Formula & Space group & Method & Minimum optical phonon frequency ω$_{min}$ at the Γ point (imaginary modes negative) [1/cm] \\
\hline
ZrPt2Si3 & Pmc21 & PET-OMat-S (machine-learned potential) & 18.90 \\
C$_{2}$SiTi & P6$_{3}$mc, no. 186 & DFT-PBEsol & 103.4 \\